DD-RSH-CAM predicts that a Mo interstitial defect (Mo_i) in GaP has a minimum Mo–Ga interatomic distance in charge state +2 of 2.53 Å, a minimum Mo–Ga interatomic distance in charge state +1 of 2.50 Å and a minimum Mo–Ga interatomic distance in charge state 0 of 2.49 Å.